## CaF6Ti (Fm-3m), uniaxial [110] strain of +2%
r2SCAN+D3(BJ)-ATM results
lowest ω_opt(Γ) (< 0 if imaginary): -27.84 cm⁻¹
mean clamped-ion dielectric constant: 2.052
zero-frequency electronic refractive index (directional average): 1.432

## TiTaMo4 (Cmmm)
HSE12s results
density of states within about 0.2 eV of the Fermi energy: 0.466 states/eV per atom